DFT results

A C atom (bonded to H and 2 C, and to Ru of the surface; one of 2 alike) of intact adsorbed pyridine on bare Ru(0001) (coverage 0.99 per nm²) was studied in r²SCAN ΔSCF on r²SCAN+rVV10 geometries (remark: not checked against measurements), where its core-level C 1s binding-energy shift (relative to C bonded to H and 2 C in gaseous pyridine, 1.39 and 1.39 Å from its heavy neighbours, after adding the adsorbate-free surface's work function) equals -1.41 eV, its initial-state part of the C 1s shift (relative to C bonded to H and 2 C in gaseous pyridine, 1.39 and 1.39 Å from its heavy neighbours, after adding the adsorbate-free surface's work function) equals 1.48 eV and its final-state (screening) part of the C 1s shift (relative to C bonded to H and 2 C in gaseous pyridine, 1.39 and 1.39 Å from its heavy neighbours, after adding the adsorbate-free surface's work function) equals -2.89 eV. A C atom (bonded to 2 H, O and C; one of 4 alike) of intact adsorbed Si(OEt)4 on OH-terminated amorphous HfO2 (6.7 OH nm⁻²) (adsorption density 0.84 nm⁻²) was studied in r²SCAN ΔSCF on r²SCAN+rVV10 geometries (remark: not checked against measurements; one small patch, and a learned potential made the glass; a bond of the surface opens), where its core-level C 1s binding-energy shift (relative to C bonded to 2 H, O and C in gaseous Si(OEt)4) equals -0.87 eV, its initial-state part of the C 1s shift (relative to C bonded to 2 H, O and C in gaseous Si(OEt)4) equals 0.29 eV and its final-state (screening) part of the C 1s shift (relative to C bonded to 2 H, O and C in gaseous Si(OEt)4) equals -1.16 eV. A C atom (in a molecule with no bond to the surface; bonded to 2 H, O and C; one of 4 alike) of intact adsorbed Si(OEt)4 on SiO2 (amorphous, Si-CH3 coverage 4.1 nm⁻²) (adsorption density 0.69 nm⁻²) was studied in PBEsol ΔSCF on r²SCAN+rVV10 geometries (remark: not checked against measurements; one small patch, and a learned potential made the glass), where its core-level C 1s binding-energy shift (relative to C bonded to 2 H, O and C in gaseous Si(OEt)4) equals -1.08 eV. Within HSE06 ΔSCF on r²SCAN+rVV10 geometries, a C atom (bonded to 2 H and 2 F) of intact adsorbed CH2F2 on OH-terminated amorphous Al2O3 (7.2 OH nm⁻²) (adsorption density 0.90 nm⁻²) (remark: not checked against measurements; one small patch, and a learned potential made the glass; the surface is metastable, as it has a lower form; less sure, as electrons probably drifted into a level that the hole pulls down) is found to have a ΔBE(C 1s) vs. C bonded to 2 H and 2 F in CH2F2(g) of -0.47 eV.